DFT results

1. SiO2 on Si0.75Ge0.25(110) biaxially strained to the Si lattice constant, Si atom (bonded to 3 O at 1.63 to 1.64 Å and 1 Si at 2.55 Å; 1.4 Å from the defect's centre; 4.5 Å into the amorphous SiO2 from the interface) at an O vacancy (charge 0; 5.5 Å into the amorphous SiO2 from the interface) in a stack: HSE06 ΔSCF (remark: atoms' shifts narrowly missed their lab check; one small model of the interface; the frozen core made Si's shifts 12% too large in test molecules) change in the same atom's Si 2p binding energy on introducing the defect -0.57 eV
2. Cu in Fm-3m, no. 225, open [11-2] step on the (111) surface, Cu atom coordinated by 10 atoms within 3.03 Å, non-reconstructed (132) vicinal with single-height steps separating terraces of width 5.0 Å: PBEsol displacement u⊥ from the bulk lattice site (normal to the vicinal plane, positive outwards) 0.02 Å, average relative bond-length change Δd/d_bulk -0.3 %, centre of gravity of the occupied d states referenced to the Fermi energy -2.69 eV
3. gas-phase electron-impact dissociative ionization GeF(NH2)3 + e⁻ → F⁺ + Ge(NH2)3 + 2e⁻: r2SCAN-D4//ωB97X-D3(BJ) (remark: not checked against measurements) thermochemical threshold at 0 K 22.98 eV
4. ligand-exchange equilibrium [Si(OH)4] + C2H4O2 ⇌ [Si(C2H3O2)(OH)3] + H2O in water, ligand, in any protonation state: acetate: PBE0-D3(BJ)/SMD//B3LYP-D4 with 12 explicit outer waters (remark: not checked against measurements, and ωB97M-V/SMD's mean absolute error on binding constants is 1.8 log units) logarithm of the equilibrium constant (log_10 K) at 25 °C -3.2